Calculations on CuAu3S2 [#141] with PET-MAD-S 1.6 (machine-learned potential) yield a shear modulus (Hill average) of 10.99 GPa, a Young's modulus (Hill average) of 30.92 GPa, a Poisson's ratio (Hill average) of 0.406, a longitudinal speed of sound in a polycrystal of 2.659 km/s, a transverse speed of sound in a polycrystal of 1.056 km/s and an elastic Debye temperature of 130.8 K.

With MACE-MPA-0 (machine-learned potential), we obtain for Ni7Ta [#187] a shear modulus (Hill average) of 74.23 GPa, a Young's modulus (Hill average) of 198.6 GPa, an elastic constant C11 of 313.6 GPa, an elastic constant C12 of 176.6 GPa, an elastic constant C13 of 126.4 GPa and an elastic constant C33 of 352.5 GPa.